First-principles data

[HSE06 with spin–orbit coupling] Bi3AsTe3 (P21/m), holes: Seebeck coefficient at 600 K (doping 1e+18 per cm³) = -101 μV/K, Seebeck coefficient at 600 K (doping 1e+19 per cm³) = -97 μV/K, Seebeck coefficient at 600 K (doping 1e+20 per cm³) = -40 μV/K, Seebeck coefficient at 600 K (doping 1e+21 per cm³) = 95 μV/K
[r2SCAN+rVV10] CaHBr (P4/nmm), at 600 K: lattice thermal conductivity = 2.0 W/(m K), isotopically pure lattice thermal conductivity = 2.0 W/(m K), lattice thermal conductivity in 100 nm grains = 1.7 W/(m K), lattice thermal diffusivity = 1.1 mm²/s, isochoric heat capacity = 1.89 MJ/(m³ K), heat capacity weighted anharmonic linewidth percent of frequency = 6.4